Computed values

thermal ALD of Ir on Ir(111) from Ir(acac)(CO)2, then B2H6, doses: 10 Pa for 2 s then 100 Pa for 10 s, with 5 s purges, acac: acetylacetonate; a mean-field microkinetic model on rev-vdW-DF2 (worse than guessing on published processes) (remark: this model missed its lab check; the model has no sink for the precursor's carbon, so any that stays limits growth; saturation is unsure, as dense layers rebuild the surface; by-products leave only because the model's crowding weakens their binding; unlimited, CVD-like growth from an endless supply of gas, with solid B favoured); net growth per cycle of iridium at a deposition temperature of 300 °C: 0.62 atoms/nm²; net growth per cycle of iridium at a deposition temperature of 400 °C: 8.7 atoms/nm²